Simulation summary

Task: estimate the r2SCAN result for a La6IrSn2(10-10) slab (P-62m) (film thickness 7.3 Å).
Answer: surface energy σ 0.9 J m⁻²

Task: estimate the HISS result for the neutral C interstitial in HfZrCoSi2 (C2/m) (supercell of 30 atoms).
Answer: density of states within about 0.4 eV of the Fermi energy 0.332 states/eV per atom

Q: What does PBEsol give for Pb substituting for Na (site 1 of 2) in KNa2SbCl6 (R3) (1 in 8)?
A: The total magnetic moment per cell is 1 μB and the maximum site-projected spin moment is 0.144 μB.

Task: estimate the PBEsol result for ScNi2Ge3 (I4/mmm).
Answer: E_f -0.6 eV atom⁻¹

Task: estimate the HSE12 result for a Rh2Pt(110) slab (I4/mmm) (film thickness 9.5 Å).
Answer: calculated band gap 0.0 eV

Q: What does r²SCAN+D3(BJ)-ATM+SOC give for a Mg6In2N(111) slab (Fm-3m) (film thickness 5.1 Å)?
A: The surface energy σ is 0.7 J m⁻².

Q: What does rMS-RPBEl give for a Hf2RuZn(110) slab (P4/mmm) (film thickness 13.6 Å)?
A: The E_vac − E_F is 4.1 eV.

Q: What does r2SCAN give for a CuBSSe(010) slab (Cc) (film thickness 3.6 Å)?
A: The valence band maximum below the vacuum level is 5.7 eV.